RPBE//r²SCAN+rVV10 run on a-SiO2 surface, OH coverage 4.1 nm⁻², reaction O-H* + O-WCl5* → (O)2WCl4* + HCl (later ligand exchange; following O-H* + WCl6 → O-WCl5* + HCl; the grafted W is bonded to one O of the surface), 1.45 nm² cell (remark: r2SCAN+rVV10 missed its lab check on barriers; may be largely strain; one patch of a glass that a learned potential made) finished: energy barrier = 1.98 eV, reverse activation barrier measured from the adsorbed final state = 1.47 eV
HSE06-D3(BJ)//r²SCAN+rVV10 with a ωB97M-V cluster correction run on Ge(100)(2×1) with two H atoms per dimer (one on each Ge), etch step (*Ge)2(*GeH)GeF + HF(g) → (*Ge)2GeF2 + *GeH2 (HF breaking the Ge-Ge dimer bond), 1.28 nm² cell (remark: r2SCAN+rVV10 missed its lab check on barriers) finished: energy barrier from the adsorbed reactants to the transition state = 1.61 eV
rev-vdW-DF2//r²SCAN+rVV10 run on bare Si(111), with adatoms and rest atoms (2×2), etch step PF3(g) → F (on 1 Si) + PF2 (on 1 Si), with the surface's Si-Si and Si-Si parted, and Si-Si formed (PF3 breaking its P-F bond), 1.54 nm² cell (remark: not checked against measurements; a lower path may exist) finished: intrinsic activation energy (relative to the adsorbed reactant) = 0.85 eV, TS energy relative to separated reactants = 0.53 eV, E_b,rev = 2.22 eV, max_(i<j) (E_j − E_i) along the reaction path = 0.85 eV
HSE06-D3(BJ)//r²SCAN+rVV10 run on β-Si3N4(0001) with 6.0 Cl and 6.0 NH per nm², etch step (*N)SiCl3 + Cl2(g) → *NCl + SiCl4(g) (Cl2 breaking the last Si-N back bond; once the site has reacted with 2 HCl), 1.50 nm² cell (remark: r2SCAN+rVV10 missed its lab check on barriers; a lower path may exist; includes the strain of a crowded layer) finished: energy barrier from the adsorbed reactants to the transition state = 2.38 eV, barrier height relative to the separated reactants = 2.14 eV, E(TS) − E(adsorbed products) = 3.22 eV, overall E_a (max. rise from any state to a later one, incl. desorption) = 2.38 eV